Calculated properties

Q: What does PBE give for LaLuTa2O8 (P2)?
A: The mean distance from the La site to its 8 nearest neighbours is 2.510 Å.